Computed values

## amorphous ZrO2, reaction Zr-O + H2S → Zr-SH + H-O of one molecule with one Zr-O bond, at one 2.18 Å bond picked as typical, with the attacked Zr bonded to 7 O, and the leaving O to 3 Zr at angles of 102° and 103° to the bond, with the molecule beside it, before it reacts
r²SCAN+rVV10 results
remark: a learned potential made the glass; other bonds change too
Bader charge of the attacked Zr: 2.64 e
Bader charge of the leaving O: -1.29 e
Bader charge of the molecule's S: 0.09 e
Bader charge of the transferred H: -0.14 e